Calculated properties

cubic LiPd4Al3 (No. 229)
functional: r2SCAN
share of sunlight that a flat surface absorbs: 25 %
plasmonic quality −ε1/ε2 at 800 nm: 4.95
reflectance at 800 nm: 92 %
transmittance of daylight through a film 10 nm thick: 56 %
contrast of the reflectance between polarisations at 800 nm: 0 points
ratio of the second-greatest to the greatest of the three principal plasma energies: 1

monoclinic K2MoO4(CO2) (No. 5)
functional: r2SCAN
highest vibration at Γ, without the longitudinal shift: 2390 cm⁻¹
strongest Raman line between 700 and 1400 cm⁻¹: 905 cm⁻¹
scattering efficiency of the strongest Raman line between 700 and 1400 cm⁻¹: 52.8 10⁻⁹ per cm and steradian
scattering efficiency of all the Raman lines between 700 and 1400 cm⁻¹, longitudinal ones aside: 89.5 10⁻⁹ per cm and steradian
share of the strongest Raman line between 700 and 1400 cm⁻¹ in the spectrum's area: 17 %

orthorhombic antimony sulfobromide (No. 62)
functional: DD-r2SCANH with spin-orbit coupling
excess of the least direct gap over the band gap by DD-r2SCANH: 0.15 eV

trigonal MgPt2Al2 (No. 164)
functional: r2SCAN
density: 9.33 g/cm³
energy above competing phases: 31 meV/atom
states at Fermi level: 0.31 per eV per atom

epsilon-iron oxyhydroxide (No. 31)
functional: r2SCAN+U
density: 4.43 g/cm³
energy above competing phases: 6 meV/atom
measured: FeO(OH) (goethite, Pnma): density 4.28 g/cm³ (specific gravity)

Zr3Ni16Ru4P6 (Cm)
functional: PBEsol
net moment: 0.00 μB per atom

pyrite-type silicon diphosphide
functional: PBEsol with the coupling to phonons
Sommerfeld coefficient γ: 1.18 mJ/(mol K²)

orthorhombic La2NCl3 (No. 72)
functional: r2SCAN
net moment: 0.00 μB per atom

tetragonal Zr2TiIn (No. 123)
functional: PBE
calculated band gap: 0.00 eV

cubic La2MgRu (No. 225)
functional: a learned potential, quasi-harmonic to first order, on a structure that the potential relaxed and DFT didn't
thermal expansion along c at 300 K by a learned potential: 9.4 10⁻⁶/K

ThRhSi2 (Cmcm)
functional: PBEsol
density: 8.92 g/cm³
states at Fermi level: 0.42 per eV per atom

tetragonal CaYSe4 (No. 99)
functional: r2SCAN
root-mean-square Fermi velocity: 7.02 10⁵ m/s
difference between the highest and the lowest plasma frequency in r2SCAN: 4.40 eV